DFT results

Within PBE, Al₂O₆ScY in P-3m1 is found to have a hole effective mass mh* harmonically averaged over directions of 1.188 m0.
CaCdZnO3 in P3m1 was studied in PBEsol, where its hole effective mass mh* harmonically averaged over directions equals 0.607 m0.
When SiC (phase not stated) is measured, the hole mass is 1 m_e. wurtzite silicon carbide was studied in BLYP, where its hole effective mass mh* harmonically averaged over directions equals 0.658 m0.
BGaInN₃ in Amm2 was studied in LDA (remark: doubtful), where its hole effective mass mh* harmonically averaged over directions equals 0.421 m0.